| Formula | Space group | Theory | Computed widest DOS gap near the Fermi level E_F [eV] | Computed energy gap between occupied and unoccupied states [eV] |
|---|---|---|---|---|
| ZrGe5N8 | I-4 | B3LYP | 3.128 | 3.128 |